Calculated properties

Q: What does AM05 give for ZnSnAs2 (R3m)?
A: The density of electronic states g(E) within roughly 0.2 eV on either side of the Fermi level is 0.070 states/eV per atom.

Task: estimate the HISS result for La₃CuGe₃ (Imm2, No. 44) ((001) plane strained biaxially by -1%).
Answer: density of electronic states g(E) within roughly 0.2 eV on either side of the Fermi level 0.681 states/eV per atom, strain energy 2.157 meV/atom and mean in-plane stress σ∥ (positive = tensile) -1.446 GPa

Task: estimate the r²SCAN result for ordered Cd₀.₇₅Zn₀.₂₅Pt (I4/mmm, No. 139).
Answer: density of electronic states g(E) within roughly 0.2 eV on either side of the Fermi level 0.242 states/eV per atom

Task: estimate the GAM result for body-centered tetragonal In (remark: doubtful: the k-mesh, or the interpolation on it, may be too coarse).
Answer: density of electronic states g(E) within roughly 0.2 eV on either side of the Fermi level 0.492 states/eV per atom

Q: What does WC give for ZnMg₂ (I4/mcm, No. 140)?
A: The density of electronic states g(E) within roughly 0.2 eV on either side of the Fermi level is 0.380 states/eV per atom.

Task: estimate the WC result for Ta₃W₄Ti (Pmm2, No. 25).
Answer: density of electronic states g(E) within roughly 0.2 eV on either side of the Fermi level 0.988 states/eV per atom

Q: What does HSE give for LaZnGa₃ (I4mm, No. 107)?
A: The density of electronic states g(E) within roughly 0.2 eV on either side of the Fermi level is 0.195 states/eV per atom.

Q: What does HSE give for Nb₅Zn (P6̄2m, No. 189) (in the Zr₅Zn lattice)?
A: The density of electronic states g(E) within roughly 0.2 eV on either side of the Fermi level is 0.965 states/eV per atom.